r2SCAN+rVV10 gives SrGeAs2 (I-42d) a formation energy of -0.67 eV per atom.

DFT-r2SCAN gives BaYO(BO3) (P-6) a formation energy of -3.29 eV per atom.

DFT-HSE06 gives Ba2 O6 Po1 Ti1 (R-3) a formation energy of -2.47 eV per atom.

r2SCAN+rVV10 predicts that Rb3Au3As2 (R-3m) has a formation energy of -0.55 eV per atom.

optB86b-vdW gives Ag1 Br4 Na2 Tl1 (P4/mmm) a formation energy of -1.03 eV per atom.

r2SCAN+rVV10 gives Cs2 S2 (P6_3/mmc) a formation energy of -1.15 eV per atom.

DFT-PBEsol gives Au8 Li5 Sn3 (Pm-3m) a formation energy of -0.43 eV per atom.

DFT-r2SCAN gives ordered Mg1.5Hg0.5Rh (P4/mmm) a formation energy of -0.42 eV per atom.

r2SCAN+U predicts that O3 W1 (P31m) has a formation energy of -2.19 eV per atom. Measurements on O3 W1 (P21/c) find a formation enthalpy of -200.84 kcal/mol (298 K, yellow form).

r2SCAN+rVV10 gives ZrTiSe4 (P2/m) a formation energy of -1.42 eV per atom.

DFT-r2SCAN predicts that Ca1 Na1 O10 P1 Si1 Ti2 (C2) has a formation energy of -3.07 eV per atom.

DFT-r2SCAN gives Al2 Ir3 Sr1 (P6/mmm) a formation energy of -0.71 eV per atom.

r2SCAN+rVV10 predicts that Na2MgSnTe4 (Pmn21) has a formation energy of -0.72 eV per atom.

DFT-r2SCAN predicts that H2 Tc1 Ti2 (I4/mmm) has a formation energy of -0.52 eV per atom.

DFT-r2SCAN predicts that Al1 Li1 Se2 (I-42d) has a formation energy of -1.27 eV per atom.

DFT-r2SCAN predicts that Sr2H2IBr (P4mm) has a formation energy of -1.48 eV per atom.

DFT-PBEsol predicts that YPd6Pb (Fm-3m) has a formation energy of -0.57 eV per atom.

DFT-PBEsol gives F1 O3 P1 Sn1 (Cc) a formation energy of -2.09 eV per atom.

DFT (LDA) gives Ag1 Pd2 Se3 Te3 (R3) a formation energy of -0.25 eV per atom.

DFT-r2SCAN predicts that PaBO4 (I41/amd) has a formation energy of -3.29 eV per atom.

DFT-r2SCAN gives ordered Na0.5Li0.5H (R-3m) a formation energy of -0.33 eV per atom.

r2SCAN+U predicts that trirutile-type LiV2F6 has a formation energy of -3.16 eV per atom.

DFT-r2SCAN predicts that As2 Cd4 Cs1 Rh1 (P4/mmm) has a formation energy of -0.21 eV per atom.

r2SCAN+rVV10 gives Bi2 Hg1 Pb5 (I4/mmm) a formation energy of 0.02 eV per atom.